formula & space group & system & theory & remark & result \\
\hline
hexagonal manganese silicon nitride & P63/mmc, no. 194 & - & DFT (PBEsol) & not the ground state & transverse speed of sound in a polycrystal 5.080 km/s; elastic Debye temperature 786.9 K \\
orthorhombic Sc7V2Te2 & Imm2, no. 44 & - & DFT (PBEsol) & - & calculated band gap 0.00 eV \\
trigonal barium disilicide & - & [1-100] axis strained uniaxially by -2% & MS-PBEl & - & density of states within about 0.2 eV of the Fermi level 0.249 states/eV per atom; mean Fermi velocity 5.640 10⁵ m/s; energy relative to the unstrained cell 3.105 meV/atom; uniaxial stress, positive in tension -1.922 GPa \\
BaSrRhH5 & Imm2 & -2.4% uniaxial strain along [100] & EV93 & doubtful & mean electron mass 0.76 electron masses \\
tetragonal SrLa2Nb2O9 & I4/mmm, no. 139 & - & MACE-MPA-0 (machine-learned potential) & - & lowest optical phonon at the zone centre (negative if imaginary) -66.75 cm⁻¹ \\
trigonal Hf6PtSn & P3, no. 143 & - & r2SCAN meta-GGA & - & calculated band gap 0.00 eV \\
PtN2 & Pa-3 & -1.6% biaxial strain in the (001) plane & r2SCAN meta-GGA & doubtful & mean electron mass 0.57 electron masses \\
tetragonal ordered W0.625Mo0.375 & P4/mmm, no. 123 & - & AM05 & doubtful & density of states within about 0.2 eV of the Fermi level 0.451 states/eV per atom \\